Simulation summary

CHfNTa in R3m; GGA-PBEsol; density of states within about 0.2 eV of the Fermi level 0.290 states/eV per atom; mean Fermi velocity 7.884 10⁵ m/s
Hf2ScZr in Pmm2, cell parameters taken from LuHf2Zr; GGA-PBEsol; density of states within about 0.2 eV of the Fermi level 0.829 states/eV per atom; mean Fermi velocity 2.661 10⁵ m/s
Ag3Sb in P-6m2, (0001) biaxial strain, ε∥ = +2%, ε⊥ = 0; vdW-DF2 (remark: doubtful); density of states within about 0.2 eV of the Fermi level 0.412 states/eV per atom; mean Fermi velocity 8.453 10⁵ m/s
HfN3NbTi in Imm2; vdW-DF-C09; density of states within about 0.2 eV of the Fermi level 0.363 states/eV per atom
Ni2Sb2SrTi in R3m; GGA-PBE; density of states within about 0.2 eV of the Fermi level 0.322 states/eV per atom
GeSi7 in R3, +3.38% shear, axes [1-100] and [0001]; GGA-PBE; density of states within about 0.2 eV of the Fermi level 0.119 states/eV per atom
B2GaSb3 in P3m1; r²SCAN; density of states within about 0.2 eV of the Fermi level 0.079 states/eV per atom
ReSe4W in P-6m2; r2SCAN+rVV10; density of states within about 0.2 eV of the Fermi level 0.358 states/eV per atom; spin polarisation near the Fermi level 86.22 %; largest spin moment on one atom 0.935 μB
SiC in P63/mmc; GGA-PBEsol; density of states within about 0.2 eV of the Fermi level 0.117 states/eV per atom; energy relative to the R3m structure 708.2 meV/atom
Ag2Al3 in P-3m1; DFT-LDA; density of states within about 0.2 eV of the Fermi level 0.337 states/eV per atom
Se6Sn2Ti in C2/m; LAK; density of states within about 0.2 eV of the Fermi level 0.151 states/eV per atom
Cu3Au-type InLa3; GGA-PBE; density of states within about 0.2 eV of the Fermi level 1.407 states/eV per atom; mean Fermi velocity 2.812 10⁵ m/s; shear modulus (Hill average) 18.14 GPa; Young's modulus (Hill average) 46.86 GPa; elastic constant C11 55.93 GPa; elastic constant C12 28.33 GPa
L12 Fe3Ga, -2.4% uniaxial deformation along [001]; DFT-LDA; density of states within about 0.2 eV of the Fermi level 0.768 states/eV per atom; spin polarisation near the Fermi level 3.50 %; largest spin moment on one atom 2.158 μB; energy relative to the unstrained cell 1.329 meV/atom; uniaxial stress, positive in tension -1.286 GPa [expt.: unstrained Fe3Ga (Fm-3m): ordered moment = 1.5 μB (for Fe, 298 K, site A)]
NiRu5 in P-6m2; optB88-vdW; density of states within about 0.2 eV of the Fermi level 0.956 states/eV per atom
Ni2GeSi in Pmm2; WC; density of states within about 0.2 eV of the Fermi level 0.473 states/eV per atom; mean Fermi velocity 5.263 10⁵ m/s
L12 Au3Cu, +0.5% equibiaxial strain in (001); GGA-PBEsol (remark: doubtful); density of states within about 0.2 eV of the Fermi level 0.264 states/eV per atom
CN2Ta2W in P-6m2; GGA-PBE; density of states within about 0.2 eV of the Fermi level 0.270 states/eV per atom
S2Sn in P6_3/mmc; PBE+D3(BJ) (remark: doubtful); density of states within about 0.2 eV of the Fermi level 0.197 states/eV per atom
PbSSeZn in P4/mmm, under 6 GPa; r²SCAN; density of states within about 0.2 eV of the Fermi level 0.180 states/eV per atom; mean Fermi velocity 7.948 10⁵ m/s
CGe4Pb2Si3 in R3m, under 1.5 GPa; GGA-PBEsol; density of states within about 0.2 eV of the Fermi level 0.237 states/eV per atom
BiTe3V, 2D sheet; GGA-PBE; density of states within about 0.2 eV of the Fermi level 0.537 states/eV per atom; spin polarisation near the Fermi level 99.71 %; largest spin moment on one atom 2.059 μB
Ga2Li2Na in I4/mmm, cell parameters taken from Li2SrGa2; GGA-PBE; density of states within about 0.2 eV of the Fermi level 0.445 states/eV per atom
SrGa2In2 in Imm2, -2.4% biaxial strain in the (010) plane; PBE+D3(BJ); density of states within about 0.2 eV of the Fermi level 0.313 states/eV per atom
Ni5Pd2Pt in Cmmm; GGA-PBEsol; density of states within about 0.2 eV of the Fermi level 1.589 states/eV per atom; spin polarisation near the Fermi level -71.64 %; largest spin moment on one atom 0.744 μB
AlInPt3Zn3 in Amm2; PW91; density of states within about 0.2 eV of the Fermi level 0.284 states/eV per atom
B2 PdTi; DFT-LDA; density of states within about 0.2 eV of the Fermi level 1.612 states/eV per atom; mean Fermi velocity 3.442 10⁵ m/s
fcc In; DFT-LDA; density of states within about 0.2 eV of the Fermi level 0.472 states/eV per atom; mean Fermi velocity 13.68 10⁵ m/s
LiCuH2 in P4/mmm; r²SCAN; density of states within about 0.2 eV of the Fermi level 0.115 states/eV per atom
hcp Y in P6_3/mmc, +1.2% equibiaxial strain in (0001); GGA-PBEsol; density of states within about 0.2 eV of the Fermi level 1.902 states/eV per atom; mean Fermi velocity 2.697 10⁵ m/s; energy relative to the unstrained cell 2.187 meV/atom; mean in-plane stress, positive in tension 1.003 GPa
MoPt2 in Immm, +4.5% shear, axes [001] and [010]; GGA-PBEsol; density of states within about 0.2 eV of the Fermi level 0.601 states/eV per atom; mean Fermi velocity 5.385 10⁵ m/s; energy relative to the unstrained cell 19.32 meV/atom; shear stress 9.165 GPa
rock-salt NSc in Fm-3m; WC; density of states within about 0.2 eV of the Fermi level 0.028 states/eV per atom
CoH3Sn in Cmcm; DFT-LDA; density of states within about 0.2 eV of the Fermi level 0.439 states/eV per atom